Computed values

1. kesterite Cu2ZnGeS4 [I-4]: DFT (r2SCAN) maximum Pockels coefficient r$_{max}$ 3.76 pm/V, maximum n³r 88.4 pm/V, max. EO figure of merit n³r/ε$_{r}$ (ε$_{r}$ parallel to the field) 8.52 pm/V
2. HgAg$_{2}$SiSe$_{2}$S$_{2}$ [Fmm2], holes: HSE06 with spin–orbit coupling largest ratio of power factor to scattering time at 300 K 8.5 ×10¹⁰ W/(m K² s), largest ratio of power factor to scattering time at 600 K 22 ×10¹⁰ W/(m K² s), largest ratio of power factor to scattering time at 900 K 36 ×10¹⁰ W/(m K² s)